We ran PBEsol ΔSCF on r2SCAN+rVV10 geometries on a Br atom (bonded to 2 In of the surface) of reacted HBr (split into Br (on In) and H (on O)) on (111)-oriented bixbyite In2O3 with a bare surface (θ = 0.56 nm⁻²) (remark: its lab check passed, but had no case like this; other products may be lower) and found that its Br 3d5/2 core-level binding energy (CLBE, from the surface's pre-adsorption vacuum level, aligned to one measured peak) is 74.06 eV. When the aqueous cleavage of the Si-N bond of SiF2-NH in the ring SiF2NH(SiH2NH) (a cluster model of silicon nitride) by acid hydrolysis with H3O⁺ (3 further explicit waters, etchant at 1 mol/L, direct path with no adduct) is calculated with LC-ωPBE-D3(BJ)/SMD//B3LYP-D4 (remark: this method missed its lab check; no saddle was found, so a constrained structure stands in for it), the ΔG(separated reactants → TS, 25 °C) for concerted Si–O formation, Si–N cleavage and H transfer is 43.5 kJ/mol. We ran HSE on an O vacancy near the interface of SiO2 deposited on the polar faces of Al0.25Ga0.75N (1.4 Å into amorphous SiO2 from interface 1 (metal-polar Al0.25Ga0.75N(0001)/SiO2), site bonded to 1 Ga and 2 Si) (remark: one site in one model; a metastable level; includes a wider rearrangement of the stack; this method missed its lab check; includes rebonding) and found that its optical (vertical) defect level for charge -2 → -1, referenced to the valence band edge of Al0.25Ga0.75N is 1.68 eV, its Franck-Condon relaxation energy in charge state -1 after the vertical transition from -2 is 1.26 eV and its configuration-coordinate difference ΔQ between the -1 and -2 charge states is 9.7 amu^½ Å. When an ordered monolayer of the amine C8H19N (R-NH2 → RNH2*, R = octyl) on bare CoSi2(111), ending in a Si-Co-Si trilayer (packing density 4.1 molecules/nm², 2 per supercell) is calculated with optB88-vdW on rev-vdW-DF2 geometries (remark: not checked against measurements; noisy by about 0.05 eV), the Φ_bare is 5.32 eV. We ran r²SCAN on an O_As center in zinc-blende gallium monoarsenide (F-43m) (charge +1, C3v symmetry, local vibrational mode: the highest of 2, 2-fold degenerate) and found that its KE(defect O)/KE(mode) is 0.92, its maximum kinetic energy distribution (KED) fraction among the 3 gallium atoms 2.02 Å from the defect's oxygen is 0.02, its 2nd highest kinetic energy distribution (KED) fraction among the 3 gallium atoms 2.02 Å from the defect's oxygen is 0.02 and its fraction of the mode's kinetic energy on a Ga atom 2.02 Å from the defect's O atom (3rd largest fraction among 3 such atoms) is 0.02. We ran harmonic transition-state theory on rev-vdW-DF2 on the reaction AlH3(N(CH3)3)* → AlH3* + N(CH3)3* on Rh(111) precovered with 1.3 hfac per nm² (1.57 nm² cell, hfac: hexafluoroacetylacetonate) (remark: this method missed its lab check on clean surfaces' barriers; only an estimate, as no saddle converged; may be too fast, as any rise to the separated fragments isn't counted) and found that its log10(reaction probability per collision from the gas) at 300 °C, site blocking by the layer ignored is 0.0. When a C atom (bonded to 2 H, N and C; C-N 1.46 Å, C-C 1.53 Å; one of 3 alike) of intact adsorbed Hf(NEtMe)4 on (2×2)-O/Ru(0001) (0.25 ML, hcp hollow) (θ = 0.57 nm⁻²) is calculated with RPBE ΔSCF on r2SCAN+rVV10 geometries (remark: its lab check passed, but had no case like this; the hole is probably overscreened in this small cell; a charge-transfer final state, so the main line may lie higher), the C 1s core-level binding energy (CLBE, Fermi-level reference, aligned to one measured peak) is 286.12 eV. When the reaction RuCp2* + H* → Ru(Cp)* + CpH* on Al/Ru-terminated RuAl(110) is calculated with harmonic transition-state theory on rev-vdW-DF2 (remark: this method missed its lab check on barriers; the path may rise further; a lower path, on which other bonds change too, may exist; only an estimate, as no saddle converged), the log10 of the site-normalized forward rate constant in s⁻¹ at unit coverages, 200 °C is 1.5, the log10 of the site-normalized forward rate constant in s⁻¹ at unit coverages, 300 °C is 3.4, the log10 of the site-normalized forward rate constant in s⁻¹ at unit coverages, 400 °C is 4.7 and the base-10 logarithm of the per-site reverse rate constant in s⁻¹ at 300 °C and unit coverages is -9.6. When InSb (F-43m) with Ge on 6.25% of the In sites (9.0×10²⁰ cm⁻³) (periodic array of neutral dopants, at the undoped r2SCAN+rVV10 lattice, no spin-orbit coupling) is calculated with HSE06 on r2SCAN geometries (remark: not checked against measurements; unreliable, as the coarse k-mesh may polarize the carriers falsely; its carriers are neither clearly free nor bound), the VBM spin splitting (minority − majority) is 0.017 eV. When TiBr4* dissociation to TiBr3* + Br* over I-precovered (5.9 nm⁻²), Si-terminated C54-TiSi2(111) (simulation cell of 1.36 nm² in the surface plane) is calculated with rev-vdW-DF2 (remark: this method missed its lab check on clean surfaces' barriers; the layer has a lower arrangement that the search missed; the layer rearranges into a higher form than its reference, and a lower one may exist; only an estimate, as no saddle converged), the barrier height from the adsorbed reactant to the transition state is 0.32 eV. We ran r2SCAN with HSE06 band edges on Pt on Ga's site in Ga3AlP4 (P-43m) (an ordered alloy) (remark: spin-orbit coupling matters here, and is left out; less sure for a partly filled d or f shell) and found that its donor level (+1/0) above E_v is 0.60 eV, its donor ionization energy (+1/0) is 1.68 eV, its acceptor ionization energy (0/−1) is 1.17 eV, its acceptor level (0/−1) below E_c is 1.12 eV, its double acceptor level (−1/−2) above E_v is 1.52 eV and its double acceptor level (−1/−2) below E_c is 0.76 eV. When a vanadium substitutional on La in hexagonal lanthanum sesquioxide (charge +1, spin 1/2, about Cs symmetry, nucleus: La with 7 O at 2.33 to 2.72 Å, 3.4 Å from the atom with the most spin, mean of 2 alike) is calculated with r2SCAN on HSE06 geometries, the N↑ − N↓ in the atom's Voronoi cell is 0.001 electrons.